DFT results

Al$_{3}$AsSb$_{2}$ (Imm2), -3% biaxial strain in (001), no Poisson relaxation by PBE => lowest zone-centre optic mode frequency (negative when imaginary) 58.45 cm⁻¹
Hg$_{3}$S$_{2}$Se (P-3m1), fixed Pb$_{3}$S$_{2}$Se cell by PBE => lowest zone-centre optic mode frequency (negative when imaginary) -166.0 cm⁻¹